{"compound": "the gas-phase dissociative ionization e⁻ + SnFCl2 → SnCl2⁺ + F + 2 e⁻", "method": "ωB97M-V//ωB97X-D3(BJ)", "remark": "not checked against measurements", "thermochemical reaction threshold ΔE(0 K) [eV]": 12.82}
{"compound": "cubic Ru", "space_group": "Fm-3m", "system": "zirconium replacing ruthenium at the intrinsic stacking fault on the (111) plane", "method": "r2SCAN (VASP)", "remark": "not checked against measurements", "segregation energy at the site closest to the fault plane (negative = bound) [eV]": 0.487, "segregation energy at the lowest-energy site near the fault (negative = bound) [eV]": -0.086}
{"compound": "gaseous hexafluoroethane (C2F6)", "system": "C atom (bonded to 3 F and C; one of 2 alike), isolated molecule", "method": "r2SCAN+rVV10", "C-F bond distance [Å]": 1.33, "C-C bond distance [Å]": 1.55}
{"compound": "Mo-site Ni in free-standing 2H-MoTe2 single layer", "method": "r2SCAN+rVV10+SOC", "remark": "such values missed their lab check", "trap level Et − Ev (0/-1) [eV]": 0.66, "trap depth Ec − Et (0/-1) [eV]": 0.38, "(0/-1) charge transition level relative to the vacuum level [eV]": -4.29, "trap level Et − Ev (-1/-2) [eV]": 1.35, "trap depth Ec − Et (-1/-2) [eV]": -0.32, "(-1/-2) charge transition level relative to the vacuum level [eV]": -3.59}
{"compound": "hydroxylated (-111) surface of monoclinic HfO2 with 2.3 terminal and 2.3 bridging OH groups per nm²", "system": "C atom (in C12H14Hf; bonded to 3 C and Hf; C-C 1.41 to 1.49 Å, C-Hf 2.61 Å) of the adsorbed product of the step O-H* + O-Hf(MeCp)2(OMe)* → (O)2Hf(MeCp)2* + MeOH (earlier: Hf(MeCp)2Me(OMe) binds at O-H and loses Me as CH4), coverage 0.76 per nm²", "method": "HSE06 ΔSCF on r2SCAN+rVV10 geometries", "remark": "its lab check passed, but had no case like this; the product may have lower forms", "C 1s BE (vs. E_vac of the adsorbate-free surface, one-point calibration to experiment) [eV]": 290.22}
{"compound": "adlayer of PtCp on Si-terminated PtSi(011) (axes b < a < c)", "system": "1.58 nm² cell", "method": "rev-vdW-DF2", "work function at a coverage of 0.6 per nm² [eV]": 4.28, "mean net charge per adsorbate from Bader analysis, coverage 0.6 per nm² [e]": -0.44, "work function at a coverage of 1.9 per nm² [eV]": 4.23, "mean net charge per adsorbate from Bader analysis, coverage 1.9 per nm² [e]": -0.77, "work function at a coverage of 2.5 per nm² [eV]": 4.03, "mean net charge per adsorbate from Bader analysis, coverage 2.5 per nm² [e]": -0.75}
{"compound": "3C-SiC", "system": "silicon–carbon divacancy (V_Si–V_C), 3C polytype, charge +1, spin 3/2, about C3v symmetry, nucleus: C with 4 Si at 1.88 to 1.89 Å, 2.92 Å from the atom with the most spin, mean of 3 alike", "method": "r2SCAN on HSE06 geometries", "remark": "a state with opposed spins is lower; not HSE06's ground state", "Voronoi spin population of the atom [electrons]": 0.043}
{"compound": "adsorbed F atom on the Mo(110) surface", "system": "the most weakly bound atom of an adsorbed layer of 5.3 F atoms/nm² (3 per cell), with the others left on the surface, most stable site", "method": "rev-vdW-DF2", "maximal host-lattice displacement u_max produced jointly by all F atoms in the cell [Å]": 0.17, "total host strain energy E_strain from all F atoms in the cell [eV]": 0.40}
{"compound": "polar orthorhombic (Pca21) HfO2 with Gd on 12.5% of the cation sites and compensating vacancies on 3.12% of the O sites", "system": "(001) film at +2% biaxial strain, one quasi-random Hf28Gd4O62 cell, single domain, axis 1 the long one and 3 along the polarization as counted from fluorite", "method": "DFT (LDA)", "remark": "not checked against measurements", "stiffness coefficient C11 [GPa]": 300, "stiffness coefficient C22 [GPa]": 356, "stiffness coefficient C33 [GPa]": 347, "stiffness coefficient C23 [GPa]": 119, "stiffness coefficient C13 [GPa]": 107, "stiffness coefficient C12 [GPa]": 108}
{"compound": "amorphous In-Ga oxide (In:Ga = 1:1)", "system": "O atom (bonded to 2 In and 1 Ga; to 3 In and 1 Ga without the defect; 1.67 Å from the defect) at an O vacancy (charge +2; the missing O was bonded to 3 In; nearest metals In at 1.9 Å, In at 2.3 Å, In at 2.4 Å, In at 3.1 Å and Ga at 3.2 Å)", "method": "HSE06 on r2SCAN geometries", "remark": "such values missed their lab check; a learned potential made the glass; the sign means little, as η is near 1", "NQCC C_Q for ¹⁷O [MHz]": 4.87}
{"compound": "zinc-blende Al0.67Sc0.33N doped with 12.5% Zn on the cation sublattice and compensated by 4.17% vacancies on the N sublattice", "system": "stress-free, one quasi-random Al26Sc16Zn6N46 cell", "method": "r2SCAN+rVV10", "mean Al charge state from Bader partitioning, positive for electron loss [e]": 2.48, "mean Sc charge state from Bader partitioning, positive for electron loss [e]": 1.86, "mean Zn charge state from Bader partitioning, positive for electron loss [e]": 0.94, "mean N charge state from Bader partitioning, positive for electron loss [e]": -2.17}
{"compound": "wurtzite ZnO", "space_group": "P63mc", "system": "Mg on Zn's site next to Si on Zn's site, charge +2, atom: Si with 4 O at 1.66 to 1.67 Å, part of the defect", "method": "HSE06 ΔSCF on r2SCAN geometries", "remark": "such values missed their lab check; the frozen core may make Si's shifts 10 to 20% too large", "Si 2p XPS chemical shift vs. Si on the Zn site (q = +2) [eV]": 0.03}